According to r2SCAN meta-GGA, triclinic Ir-Ag-Sn compound IrAg2Sn8 in P-1, no. 2 has a number of electrons in occupied 5d states per Ir atom of 8.2, a mean energy of the filled iridium 5d states measured from the Fermi level of -2.90 eV, a number of electrons in occupied 4d states per Ag atom of 9.8, a mean energy of the filled silver 4d states measured from the Fermi level of -5.22 eV, a number of electrons in occupied 5s states per Sn atom of 1.5 and a mean energy of the filled tin 5s states measured from the Fermi level of -7.26 eV.
At the r2SCAN meta-GGA level, tetragonal Hf-Zr-Zn compound HfZrZn in I4mm, no. 107 shows an abs. cross section per particle volume (small sphere in water, 400–700 nm) of 12 μm²/μm³ and an abs. cross section per particle volume (small sphere in water, 700–1350 nm) of 5.0 μm²/μm³.
At the r2SCAN meta-GGA level, tetragonal La-Cu-Ga-Sn compound La2Cu3Ga4Sn in P-4m2, no. 115 shows a lightness in the CIE L*a*b* color space of 79, a redness (a*) of 1, a CIE b* of 1 and a C*ab of 1.
According to r2SCAN meta-GGA, HfCoIrZn in F-43m (remark: metallic, and in good metals electrons carry most of the heat) has a K/G of 2.81, a longitudinal speed of sound of 4.36 km s⁻¹, a S-wave velocity VS of 2.14 km s⁻¹, a Debye velocity of 2.40 km s⁻¹, a Debye temperature of 292 K and a minimum lattice thermal conductivity κ_min of 0.80 W/mK.